{"compound": "BiBrPo", "space_group": "P3m1", "system": "2D sheet, 1 layer", "method": "MS2", "mh* (harmonic average over directions) [m_e]": 0.427}
{"compound": "CdI2", "space_group": "R-3m", "method": "DFT (LDA)", "mh* (harmonic average over directions) [m_e]": 0.902}
{"compound": "Br3Cs2I3Pb2", "space_group": "Pmc21", "method": "DFT-PBEsol", "mh* (harmonic average over directions) [m_e]": 1.021, "mixing enthalpy with respect to Pnma CsPbBr3 and Pnma CsPbI3 [meV atom⁻¹]": 11.71}
{"compound": "N2NaTa", "space_group": "I-42d", "method": "DFT-HSE06", "remark": "doubtful", "mh* (harmonic average over directions) [m_e]": 1.239}
{"compound": "AgC4N3", "space_group": "Ima2", "method": "rVV10", "remark": "doubtful", "mh* (harmonic average over directions) [m_e]": 2.219}
{"compound": "AsClSe", "space_group": "C2/m", "method": "EV93", "mh* (harmonic average over directions) [m_e]": 0.926}
{"compound": "Al2TeSSe", "space_group": "Cc", "method": "mBEEF", "mh* (harmonic average over directions) [m_e]": 0.751, "mixing enthalpy with respect to I41md Al2S2Se and I41md Al2Te2Se [meV atom⁻¹]": 4.647}
{"compound": "CdMgTe4Zn2", "space_group": "P3m1", "method": "DFT (LDA)", "mh* (harmonic average over directions) [m_e]": 0.222}
{"compound": "In2SnTeO8", "space_group": "Cmmm", "method": "r2SCAN+D3(BJ)-ATM", "mh* (harmonic average over directions) [m_e]": 1.555}
{"compound": "Li2MgS2Se2Zr", "space_group": "P2/m", "method": "DFT-r2SCAN", "mh* (harmonic average over directions) [m_e]": 0.555, "G_Hill [GPa]": 33.60, "Young's modulus (Voigt–Reuss–Hill average) [GPa]": 82.82, "mixing enthalpy with respect to P2/m Li2MgZrSe4 and P2/m Li2MgZrS4 [meV atom⁻¹]": 20.02, "Voigt-Reuss-Hill Poisson ratio ν_VRH": 0.232, "longitudinal acoustic velocity (polycrystalline average) [km s⁻¹]": 5.064}
{"compound": "SnGeC5Si", "space_group": "I-4", "method": "DFT-PBEsol", "mh* (harmonic average over directions) [m_e]": 0.383, "median photon energy of the optical transitions [eV]": 6.104, "mixing enthalpy with respect to I-4 SnGe6Si and I-4 SnC6Si [meV atom⁻¹]": 57.00}
{"compound": "Cd3Mg2STe4", "space_group": "Cm", "method": "WC", "remark": "doubtful", "mh* (harmonic average over directions) [m_e]": 0.261}
{"compound": "Ag2GaInMg4S8", "space_group": "Amm2", "method": "AM05", "mh* (harmonic average over directions) [m_e]": 0.963}
{"compound": "Cd3Te5Zn2", "space_group": "Cm", "method": "DFT-r2SCAN", "mh* (harmonic average over directions) [m_e]": 0.237, "G_Hill [GPa]": 17.54, "Young's modulus (Voigt–Reuss–Hill average) [GPa]": 46.39, "Voigt-Reuss-Hill Poisson ratio ν_VRH": 0.322, "longitudinal acoustic velocity (polycrystalline average) [km s⁻¹]": 3.437, "shear sound speed (polycrystalline) [km s⁻¹]": 1.760}
{"compound": "CuGaSe3Zr", "space_group": "Cmcm", "method": "DFT-PBEsol", "remark": "doubtful", "mh* (harmonic average over directions) [m_e]": 0.327}
{"compound": "YAuO2", "space_group": "R-3m", "method": "DFT-r2SCAN", "mh* (harmonic average over directions) [m_e]": 0.583}